DFT results

crystal  symmetry  system  functional  remark  result
trigonal Ga$_3$PAs$_2$ (11-20) surface  P3m1  9.9 Å slab  DFT (PBE)  -  electron affinity 4.06 eV
orthorhombic RuPdGe$_2$  Pmn2$_1$  -  MACE-MPA-0 (machine-learned potential)  -  volume 15.7 Å³/atom
NbVN2  P-6m2  -  DFT (PBEsol)  -  density of states within about 0.4 eV of the Fermi level 0.219 states/eV per atom
umangite (Cu$_3$Se$_2$)  -  (100) slab, 6.2 Å slab  r2SCAN meta-GGA  -  work function 5.54 eV
monoclinic Hf$_3$CN$_2$  P2/m  -  rSCAN  -  density of states within about 0.4 eV of the Fermi level 0.242 states/eV per atom
monoclinic InGaSe$_2$  Pm  2D form, 1 layer thick  PET-OMat-S+D3(BJ) (machine-learned potential)  -  cleavage energy 0.29 J/m2
B2 NiAl  Pm-3m  Zn substituting for Ni, 1 in 16  DFT (PBE)  -  density of states within about 0.4 eV of the Fermi level 0.391 states/eV per atom
GeS2  Ibam  neutral H interstitial, under -2.4% of biaxial strain in the (001) plane, 36-atom cell  rVV10  -  largest shift of a host atom 0.241 Å
cubic MgMnRh$_4$O$_8$  F-43m  -  r2SCAN meta-GGA  -  net magnetic moment 0.36 μB/atom
rhombohedral ScInAlGaO$_6$  R3  neutral Al$_{\mathrm{Ga}}$, 40-atom supercell, elemental reference states  MACE-MPA-0+D3(BJ) (machine-learned potential)  -  formation energy -2.77 eV
orthorhombic W$_2$Co$_2$CSe (100) surface  Pmn2$_1$  7.6 Å slab  DFT (PBEsol)  -  density of states within about 0.2 eV of the Fermi level 0.846 states/eV per atom
MoTe$_2$  -  As$_{\mathrm{Te}}$ in a sheet, 12.5% As-doped  r2SCAN meta-GGA  -  net spin moment of the cell 1 μB; largest spin moment on one atom 0.251 μB
In$_4$Ga$_2$SeS$_5$  -  2D form  PBE0@PBE  doubtful  ionization energy 6.96 eV
tetragonal CuSnO$_2$  P4mm  2D form, 2-layer  PBE+D3(BJ)  doubtful  density of states within about 0.2 eV of the Fermi level 0.287 states/eV per atom
VNbO4  Imm2  -  DFT (PBEsol)  doubtful  density of states within about 0.2 eV of the Fermi level 0.218 states/eV per atom; spin polarisation near the Fermi level 85.60 %
Pb3CdS4  R-3m  -  DFT (PBE)  -  lowest optical phonon at the zone centre (negative if imaginary) 37.49 cm⁻¹
cubic perovskite BaZrO$_3$  -  Nb$_{\mathrm{Zr}}$, 14.3% Nb-doped  DFT-LDA  -  lattice constant a 4.138 Å; mean distance from the doped site to its 6 nearest neighbours 2.007 Å; change in volume per atom -1.080 %
InGa4Sb5  R3m  (11-20) surface, 4.4 Å film  DFT (PBE)  doubtful: it includes the strain energy of another functional's geometry  surface energy 0.31 J/m2
Ni$_2$GeSi  -  (100) thin film, roughly 9 Å in thickness, outermost Ge sites occupied by Ti  DFT (PBE)  -  work function 3.80 eV
monoclinic In$_2$SeS  Cm  2D form, 3-layer  HSE06@PBE  -  calculated smallest direct gap 2.381 eV
CoNiGeSi  Pmm2  (110) surface, 6.7 Å film  r2SCAN meta-GGA  -  density of states within about 0.2 eV of the Fermi level 0.658 states/eV per atom
In2Al2S5O  C2  (100) surface, 18.1 Å film  r2SCAN meta-GGA  -  surface energy 0.53 J/m2
trigonal SnGe$_3$Si$_8$  P3m1  neutral Va$_{\mathrm{Ge}}$ (site 2 of 3), 36-atom supercell, elemental reference states  rSCAN  doubtful: it includes the strain energy of another functional's geometry  formation energy 3.71 eV
tetragonal SnGe$_3$Se$_8$  P-4  -  DFT (PBEsol)  -  calculated widest gap near the Fermi level 1.353 eV; calculated gap between filled and empty levels 1.353 eV
tetragonal CoNi$_2$Fe  P4/mmm  -  EAM (force field)  -  volume 11.1 Å³/atom
In2GaP2As  Imm2  (100) surface, 8.2 Å film  DFT (PBEsol)  -  ionization energy 5.10 eV
monoclinic Ga$_2$Al$_2$SbAs$_3$  Pm  -  PET-OMAD-S (machine-learned potential)  -  shear modulus (Hill average) 34.49 GPa; Young's modulus (Hill average) 87.14 GPa; highest zone-centre vibration of the computed cell 348.3 cm⁻¹; energy of mixing from GaAlSb2 and GaAlAs2 in the R3m structure 12.34 meV/atom; Poisson's ratio (Hill average) 0.263; Vickers hardness (empirical estimate) 5.208 GPa
hexagonal TaWS$_2$Se$_2$  P-6m2  Bi$_{\mathrm{Ta}}$, 25% Bi-doped  DFT (PBE)  doubtful: the average over energy may be far from the value at the Fermi level itself, and can even change the other way  density of states within about 0.4 eV of the Fermi level 0.302 states/eV per atom
rhombohedral Bi$_2$Te$_3$  R-3m  2D form, 1 layer thick  vdW-DF-cx  -  hole mass (harmonic mean over directions) 0.472 m_e
rhombohedral ScTaC$_2$ (11-20) surface  R-3m  6.3 Å slab  DFT (PBE)  doubtful  density of states within about 0.2 eV of the Fermi level 0.188 states/eV per atom
tetragonal In$_5$P$_3$As$_2$  I-4m2  -  SevenNet-0 (machine-learned potential)  -  lowest optical phonon at the zone centre (negative if imaginary) 42.03 cm⁻¹
Ru3HgC  R-3m  -  RPBE  -  largest spin moment on one atom 0.179 μB